DFT results

| Formula | Space group | Case | Functional | Remark | Result |
|---|---|---|---|---|---|
| Ba2CuPd3Zn4 | C222 | - | rVV10 | - | density of electronic states g(E) within roughly 0.2 eV on either side of the Fermi level 0.466 states/eV per atom |
| rhombohedral IrCu₅Al intermetallic | R3m | - | DFT-r2SCAN | doubtful | density of electronic states g(E) within roughly 0.2 eV on either side of the Fermi level 0.427 states/eV per atom |
| gamma AlTi | - | - | DFT-HSE06 | - | density of electronic states g(E) within roughly 0.2 eV on either side of the Fermi level 0.552 states/eV per atom; average Fermi velocity 5.437 10⁵ m/s |
| hexagonal Hf₄C₂AsSe | P6̄m2 | - | vdW-DF3-opt1 | - | density of electronic states g(E) within roughly 0.2 eV on either side of the Fermi level 0.333 states/eV per atom |
| Rh | Fm-3m | - | DFT-PBEsol | - | density of electronic states g(E) within roughly 0.2 eV on either side of the Fermi level 1.275 states/eV per atom; average Fermi velocity 6.195 10⁵ m/s |
| Mo5Ru2 | C2/m | - | BEEF-vdW | - | density of electronic states g(E) within roughly 0.2 eV on either side of the Fermi level 0.940 states/eV per atom |
| tetragonal barium lead tantalum oxide (BaPbTa₂O₆) | P4/mmm | - | DFT-r2SCAN | - | density of electronic states g(E) within roughly 0.2 eV on either side of the Fermi level 0.335 states/eV per atom |
| tetragonal TiRh intermetallic | P4/mmm | biaxially strained by -2% in the (001) plane | r2SCAN+rVV10 | - | density of electronic states g(E) within roughly 0.2 eV on either side of the Fermi level 1.086 states/eV per atom; average Fermi velocity 3.985 10⁵ m/s; average in-plane stress (tensile positive) -6.193 GPa |